Relaxed structures from a DFT study of Ru substituting for Al at the coincidence interface of Al-terminated θ-CuAl2(001) with Ti(0001)

They can include metastable forms and reference structures, such as a clean host or a free molecule. Learned potentials proposed many of the starting structures, and made any amorphous part.

A slab (Al59Cu30RuTi60, net moment 6.4 μB), relaxed in r2SCAN with the first 33 atoms held:
150
Lattice="6.0007 6.0007 0 -12.0015 6.0007 0 0 0 32.61" pbc="T T F"
Ti -7.492 8.605 13.248
Ti 0.922 6.165 13.272
Ti -0.301 1.353 13.446
Ti -3.84 4.972 13.382
Ti 3.599 5.186 13.503
Ti -0.138 8.637 13.491
Ti -2.746 9.723 13.536
Ti -0.957 4.064 13.693
Ti -9.323 6.45 13.74
Ti -4.796 7.582 13.754
Ti 1.766 3.114 14.02
Ti -6.548 5.341 14.112
Ti -2.065 6.854 14.126
Ti -3.009 1.9 14.181
Ti -5.499 10.45 14.173
Cu -2.578 4.207 15.581
Cu 0.561 7.338 15.555
Cu -8.02 9.751 15.587
Al -4.906 3.702 15.719
Cu -11.01 6.674 15.705
Al -6.831 7.6 15.739
Al 1.985 5.353 15.826
Al -0.518 2.738 15.978
Al -9.131 5.097 15.972
Al 4.624 6.164 15.962
Al -4.099 6.186 16.127
Cu -3.94 8.69 16.074
Al -1.425 8.85 16.081
Al -0.828 5.589 16.41
Cu -6.556 5.29 16.787
Al -9.556 8.259 16.788
Al -5.887 10.033 16.922
Al -3.26 1.994 16.977
Ru -1.175 7.907 5.245
Ti -2.155 5.642 6.488
Ti -7.001 4.093 6.583
Ti 0.601 4.7 6.639
Ti 2.521 6.631 6.632
Ti 1.306 1.807 6.655
Ti 5.45 5.901 6.687
Ti -7.818 7.075 6.708
Ti -3.029 8.234 6.655
Ti -5.924 9.034 6.71
Ti -4.11 3.537 6.75
Ti -1.356 2.523 6.996
Ti -9.704 4.925 7.022
Ti 3.451 3.715 7.074
Ti -4.932 6.114 7.077
Ti -0.176 7.401 7.221
Ti 1.505 3.365 8.91
Ti -1.049 4.477 8.861
Ti 3.823 5.659 8.878
Ti -6.876 5.791 8.93
Ti -9.427 6.839 8.927
Ti -3.253 2.189 8.965
Ti -5.757 3.345 8.995
Ti -4.627 8.065 8.957
Ti -5.636 10.598 8.952
Ti -2.146 6.98 9.054
Ti -0.101 1.279 9.231
Ti 1.159 6.011 9.178
Ti -7.272 8.443 9.239
Ti -2.461 9.654 9.198
Ti -3.66 4.851 9.31
Ti 3.287 3.9 11.043
Ti -0.28 7.489 10.986
Ti -1.499 2.704 11.22
Ti -9.883 5.061 11.226
Ti -5.088 6.314 11.195
Ti 2.925 6.585 11.372
Ti -6.725 4.17 11.465
Ti 0.677 4.22 11.455
Ti -1.824 5.371 11.472
Ti -7.738 6.634 11.466
Ti -10.271 7.718 11.476
Ti -5.465 8.984 11.47
Ti -6.547 11.453 11.5
Ti -4.175 3.034 11.55
Ti -2.936 7.878 11.602
Cu 3.39 4.492 17.816
Cu -5.541 7.428 17.825
Cu 0.259 1.406 17.883
Cu -2.732 4.46 17.908
Cu 0.328 7.377 17.906
Cu -2.451 10.136 17.984
Al -9.608 6.311 18.861
Al -7.693 8.32 18.945
Al 1.28 3.487 19.047
Al -1.666 2.416 19.135
Al -4.716 3.421 19.122
Al -3.672 6.418 19.121
Al -4.562 9.365 19.115
Al -6.606 5.397 19.232
Al -0.654 5.377 19.179
Al 2.383 6.414 19.153
Al -1.678 8.236 19.238
Al -6.56 11.341 19.162
Cu 0.379 1.395 20.243
Cu 3.367 4.375 20.222
Cu -8.651 4.407 20.331
Cu -2.685 4.399 20.31
Cu -5.676 7.445 20.284
Cu 0.373 7.396 20.328
Al -9.62 8.374 21.439
Al -3.619 2.368 21.529
Al -6.607 3.443 21.54
Al -0.62 3.472 21.489
Al -10.689 5.365 21.459
Al -4.723 5.381 21.506
Al 1.286 5.353 21.494
Al -1.696 6.446 21.534
Al -7.713 6.469 21.522
Al 4.292 6.458 21.46
Al -3.614 8.351 21.535
Al -6.616 9.456 21.456
Cu 0.334 1.408 22.626
Cu 3.342 4.42 22.634
Cu -8.675 4.408 22.716
Cu -2.675 4.423 22.715
Cu -5.668 7.437 22.706
Cu 0.337 7.403 22.751
Al -1.715 2.34 23.827
Al 1.289 3.461 23.8
Al -9.616 6.477 23.823
Al -7.721 8.378 23.833
Al -6.576 11.326 23.78
Al -4.719 3.459 23.917
Al -6.601 5.375 23.868
Al -0.634 5.374 23.932
Al 2.395 6.444 23.857
Al -3.633 6.495 23.859
Al -1.723 8.38 23.892
Al -4.646 9.408 23.987
Cu 0.347 1.395 25.068
Cu 3.35 4.401 25.097
Cu -8.632 4.448 25.153
Cu -2.653 4.406 25.173
Cu -5.691 7.41 25.155
Cu 0.323 7.393 25.232
Al -3.514 2.267 26.1
Al 2.365 2.371 26.106
Al -0.572 3.435 26.083
Al -6.559 3.54 26.137
Al 1.269 5.262 26.089
Al -10.723 5.362 26.09
Al 4.342 6.417 26.093
Al -7.769 6.528 26.127
Al -1.968 6.67 26.064
Al -6.577 9.524 26.084
Al -4.717 5.383 26.154
